We ran r2SCAN+U+rVV10 on KFeH4P4O14 (space group P-1) and found that its total magnetic moment per atom is 0.00 μB per atom.